Calculated properties

HSE06+D3 predicts that orthorhombic CFN [Imm2, #44] (remark: doubtful) has a volume per atom of 17.1 Å3/atom.
r²SCAN gives MnNi3Se2S2 [Cmm2] a volume per atom of 17.7 Å3/atom.
vdW-DF3-opt2 gives Ge3SeTe2 [P3m1] a mh* (harmonic average over directions) of 0.204 m_0.
PBEsol+DMFT predicts that tetragonal Mn4Co2PbSi (manganese cobalt lead silicide) [P-4m2, #115] has a computed bandgap energy of 0.00 eV.
BEEF-vdW predicts that rhombohedral Mn-Ir-Al compound MnIr2Al4 [R-3m, #166] has a formation energy of -0.73 eV per atom.
PBEsol+DMFT gives cubic Li-Nb-Pt-Zn compound LiNbPtZn [F-43m, #216] a maximum PM-phase persistent d-shell moment of 0.000 Bohr magnetons and a highest instantaneous on-site magnetic moment of the d electrons of 1.781 Bohr magnetons.
r²SCAN predicts that orthorhombic CdSnSSe [Pmm2, #25] (external pressure of 2 GPa) has an electronic density of states near the Fermi level (within about 0.2 eV) of 0.200 states/eV per atom.
PET-OMat-S (machine-learned potential) predicts that monoclinic Sr2CdGeN [P21/m, #11] has a formation energy of -0.45 eV per atom.
HSE03 gives tetragonal KLiCrO4 (potassium lithium chromium oxide) [I-4, #82] ((001) biaxial strain, ε = +1%) a computed bandgap energy of 4.30 eV.
LDA gives tetragonal Li4HfS4 (lithium hafnium sulfide) [I-42m, #121] a mh* (harmonic average over directions) of 1.371 m_0.
BLYP gives cubic TiP (titanium phosphide) [Fm-3m, #225] an elastic stiffness constant C44 of 55.16 GPa, a VRH Poisson's ratio of 0.243, a longitudinal acoustic velocity (polycrystalline average) of 7.339 km s⁻¹, a polycrystalline transverse sound velocity of 4.276 km s⁻¹ and an elastic Debye temperature θD of 555.7 K.
HSE06+D3(BJ) gives W2N3 [P63/mmc] (at 6 GPa) an electronic density of states near the Fermi level (within about 0.2 eV) of 0.266 states/eV per atom.